We ran r2SCAN meta-GGA on AuCd3 (space group P63cm) and found that its electrons per atom (filled shells, Au 5d) is 9.8, its band centre from the Fermi level (filled shells, Au 5d) is -5.02 eV, its electrons per atom (filled shells, Cd 4d) is 10 and its band centre from the Fermi level (filled shells, Cd 4d) is -9.41 eV.

We ran r2SCAN meta-GGA on AlAgLa₂S₅ (space group Cmc2₁) and found that its electrons per atom (filled shells, Ag 4d) is 9.9, its band centre from the valence band top (filled shells, Ag 4d) is -2.86 eV, its electrons per atom (filled shells, La 5d) is 1.7, its electrons per atom (filled shells, La 4f) is 0.2, its band centre from the valence band top (filled shells, La 4f) is -1.60 eV and its electrons per atom (filled shells, Al 3p) is 1.6.

When Rb2SrCeO4 (space group P2/m) is calculated with r2SCAN meta-GGA, the electrons per atom (filled shells, O 2p) is 5.0 and the band centre from the valence band top (filled shells, O 2p) is -1.05 eV.

When PtAgF₅ (space group C2/c) is calculated with r2SCAN meta-GGA, the electrons per atom (filled shells, Ag 4d) is 9.8, the band centre from the valence band top (filled shells, Ag 4d) is -0.90 eV, the electrons per atom (filled shells, Pt 5d) is 7.4, the band centre from the valence band top (filled shells, Pt 5d) is -3.89 eV, the electrons per atom (filled shells, F 2p) is 5.6 and the band centre from the valence band top (filled shells, F 2p) is -4.37 eV.

We ran r2SCAN+rVV10 on ScAgSrTe₃ (space group Pnma) and found that its electrons per atom (filled shells, Te 5p) is 4.9 and its band centre from the valence band top (filled shells, Te 5p) is -2.55 eV.

When K2PbSc2O6 (space group C2/m) is calculated with r2SCAN meta-GGA, the electrons per atom (filled shells, Sc 3d) is 1.2, the band centre from the valence band top (filled shells, Sc 3d) is -1.86 eV, the electrons per atom (filled shells, O 2p) is 5.0 and the band centre from the valence band top (filled shells, O 2p) is -1.31 eV.

When Ni₂Mg₃La₄ (space group P2/m) is calculated with r2SCAN meta-GGA, the electrons per atom (filled shells, La 5d) is 2.6, the band centre from the Fermi level (filled shells, La 5d) is -1.56 eV, the electrons per atom (filled shells, La 4f) is 0.2, the band centre from the Fermi level (filled shells, La 4f) is -1.27 eV, the electrons per atom (filled shells, Ni 3d) is 8.9 and the band centre from the Fermi level (filled shells, Ni 3d) is -1.94 eV.

When Ti₈Gd₇O₂₆ (space group P1) is calculated with r2SCAN+U, the electrons per atom (filled shells, Gd 5d) is 1.1, the band centre from the valence band top (filled shells, Gd 5d) is -4.55 eV, the electrons per atom (filled shells, Gd 4f) is 7.1, the band centre from the valence band top (filled shells, Gd 4f) is -4.24 eV, the electrons per atom (filled shells, Ti 3d) is 1.9 and the band centre from the valence band top (filled shells, Ti 3d) is -5.06 eV.

We ran r2SCAN meta-GGA on γ-manganese tetraphosphide and found that its electrons per atom (filled shells, Mn 3d) is 6.2, its band centre from the valence band top (filled shells, Mn 3d) is -1.84 eV, its electrons per atom (filled shells, P 3p) is 3.4 and its band centre from the valence band top (filled shells, P 3p) is -4.96 eV.

We ran r2SCAN meta-GGA on RuNiSe₄ (space group P2₁/c) and found that its electrons per atom (filled shells, Ni 3d) is 8.6, its band centre from the valence band top (filled shells, Ni 3d) is -2.84 eV, its electrons per atom (filled shells, Ru 4d) is 7.2, its band centre from the valence band top (filled shells, Ru 4d) is -2.51 eV, its electrons per atom (filled shells, Se 4p) is 4.3 and its band centre from the valence band top (filled shells, Se 4p) is -4.51 eV.

We ran r2SCAN+rVV10 on C₅H₅NO₄S (space group P2₁2₁2₁) and found that its electrons per atom (filled shells, N 2p) is 3.6, its band centre from the valence band top (filled shells, N 2p) is -6.16 eV, its electrons per atom (filled shells, S 3p) is 1.5 and its band centre from the valence band top (filled shells, S 3p) is -6.24 eV.

When Nb₂InC (niobium indium carbide) (space group R3m) is calculated with r2SCAN meta-GGA, the electrons per atom (filled shells, C 2p) is 3.1 and the band centre from the Fermi level (filled shells, C 2p) is -4.71 eV.